Within DD-RSH-CAM with spin-orbit coupling, orthorhombic ZnAlAsSe (Pmm2) is found to have a computed band gap of 2.16 eV. orthorhombic barium nickel oxide (Ba3NiO4) (Pnnm) was studied in HSE06, where its net magnetic moment equals 0.25 μB/atom. Within r2SCAN, tetragonal hafnium zirconium oxide (HfZrO4) (I41md) (no spin) is found to have a density of 7.27 g/cm³ and a cohesive energy of 7.62 eV/atom. Rb2Cu2Cl5 (Ima2) was studied in HSE06, where its density equals 3.13 g/cm³ and its energy above competing phases equals 26 meV/atom.